Calculated properties

C1 N2 Ti3 (P-3m1), neutral N vacancy, simulation box of 24 atoms by r²SCAN => average nearest-neighbor outward relaxation at the defect site 0.063 Å, maximum host-atom displacement 0.068 Å